Simulation summary

r2SCAN+rVV10 on rescaled r2SCAN geometries run on ZrSi₂ (zirconium disilicide) (space group Cmcm), interstitial hydrogen diffusion (remark: not checked against measurements) finished: migration energy for three-dimensional diffusion excluding zero-point energy = 0.66 eV, ZPE-corrected 3D migration barrier (ZPE from r2SCAN) = 0.64 eV